Computed values

| Formula | Functional | Remark | Cr d-band center relative to EF, topmost layer [eV] | Cu d-band center relative to EF, topmost layer [eV] |
|---|---|---|---|---|
| Cu(111) with a top layer of composition Cu0.75Cr0.25 | PBEsol | the added element's arrangement is assumed | 0.40 | -2.69 |